{"formula": "gas-phase dissociation Hdmap → dmap + H", "case": "parent molecule: 1-dimethylamino-2-propanol, dmap: 1-dimethylamino-2-propoxyl radical", "xc": "B2GP-PLYP-D3(BJ)//ωB97X-D3(BJ)", "remark": "not checked against measurements", "bond dissociation energy D_0 [eV]": 4.46}
{"formula": "gas-phase dissociation WO2Me2 → W(O)Me2 + O", "xc": "r²SCAN-D4//ωB97X-D3(BJ)", "remark": "not checked against measurements; a ground state's spin is unsure", "bond dissociation energy D_0 [eV]": 7.93}
{"formula": "F atom loss from gaseous LaFCl2 to form LaCl2", "xc": "CCSD(T)//ωB97X-D3(BJ)", "remark": "not checked against measurements", "bond dissociation energy D_0 [eV]": 6.81}
{"formula": "gas-phase dissociation ZnF(acac) → ZnF + acac", "case": "acac: acetylacetonato", "xc": "B2GP-PLYP-D3(BJ)//ωB97X-D3(BJ)", "remark": "not checked against measurements", "bond dissociation energy D_0 [eV]": 4.19}
{"formula": "gas-phase dissociation Si(nPr)Cl2 → SiCl2 + nPr", "xc": "CCSD(T)//ωB97X-D3(BJ)", "remark": "not checked against measurements", "bond dissociation energy D_0 [eV]": 1.91}
{"formula": "the gas-phase dissociation SiHF3 → SiF3 + H", "xc": "r²SCAN-D4//ωB97X-D3(BJ)", "remark": "not checked against measurements", "bond dissociation energy D_0 [eV]": 4.04}
{"formula": "H atom loss from gaseous AsHBr2 to form AsBr2", "xc": "r²SCAN-D4//ωB97X-D3(BJ)", "remark": "not checked against measurements", "bond dissociation energy D_0 [eV]": 2.64}
{"formula": "gas-phase dissociation Se(NMe2) → Se + NMe2", "xc": "PBE0-D3(BJ)//ωB97X-D3(BJ)", "remark": "not checked against measurements", "bond dissociation energy D_0 [eV]": 2.52}